DFT results

r2SCAN gives a neutral H interstitial in In2Cu9Sc (No. 12) (36-atom supercell, elemental reference states) (remark: doubtful: a label or description may not fit the structure that was computed) a defect formation energy of 0.1 eV.
PBEsol gives InAl3Rh2Ir2Fe4Hf4 (No. 42) a volume of 15 Å³ per atom.
LDA predicts that the (010) surface of CuTiGe (Pnma) (9.5 Å film) has a density of states within about 0.2 eV of the Fermi level of 0.736 states/eV per atom.
MS1 gives a Mn-on-Ag substitution (6-fold site) in Ag4TeO4S (No. 198) (substitution level 1/16) (remark: doubtful: the moment doesn't fit the electron count, so bands are partly filled on this k-mesh) a net spin moment of the cell of 4.25 μB and a largest spin moment on one atom of 4.308 μB.
HSE12s predicts that Re substituting for Si (site 2 of 2) in Pd2Si (P-62m) (5.56% Re) has a density of states within about 0.4 eV of the Fermi level of 0.194 states/eV per atom.
r2SCAN gives LaCuGa3 (Fmm2) a bulk modulus of 86 GPa.
PET-OMAD-S (machine-learned potential) gives the MoBaSbO6(11-20) surface (No. 149) (t_film = 5.4 Å) a surface energy of 0.5 J/m².
PBEsol predicts that a K-on-Sr substitution in strontium dialuminate (SrAl4O7) (No. 15) (substitution level 1/4) has a net spin moment of the cell of 1 μB and a largest spin moment on one atom of 0.328 μB.
r2SCAN+SOC gives RhCuNb10 (No. 12) a volume of 17 Å³ per atom.
HISS gives a (10-10) slab of Ag6LaBa2 (t_film ≈ 7 Å, surface ∥ parent {11-20}_hex, Hg replacing the outermost Ag) a work function of 3.2 eV.
r2SCAN predicts that an O-on-C substitution in V3C (No. 63) (substitution level 1/6) has a density of states within about 0.4 eV of the Fermi level of 0.531 states/eV per atom.
PBEsol predicts that Cd5ZnNiMn (No. 38) has a density of 8.952 g/cm³, a mean distance to the nearest neighbour of 2.712 Å, a lattice constant a of 4.283 Å, a lattice constant b of 7.279 Å, a lattice constant c of 8.819 Å and a mean distance from Zn to its 12 nearest neighbours of 2.949 Å.